Simulation summary

W3MoSe7Te (Cm), +1.12% shear, axes [001] and [010]
functional: rVV10
hole eff. mass (directional harmonic avg.): 0.991 m₀
strain energy Es: 0.549 meV atom⁻¹
shear stress component: 0.713 GPa

β-stannous selenide, ε_biax = +1.5% in the (010) plane, all other strains zero
functional: LAK
hole eff. mass (directional harmonic avg.): 0.135 m₀
lab value: unstrained SnSe (orthorhombic, Pnma): hole mass 0.15 m_e (density-of-states)